Calculated properties

With rev-vdW-DF2 with HSE06 band edges, we obtain for Fe substituting for Zn in zinc(II) selenide (μ_i = μ_i(pure element) for every species) (remark: not checked against measurements) a formation energy for E_F in the middle of the band gap of 1.58 eV and a favoured charge state with the Fermi energy at the middle of the band gap of 0.00 e.